DFT results

Formula; Symmetry; System; Theory; DOS within ~0.4 eV of E_F [states/eV per atom]
CaMg4Y; P-6m2, hexagonal; (0001) biaxial strain, ε = -1.6%; r2SCAN; 0.713
delta-Ni2Si; -; -; WC; 0.419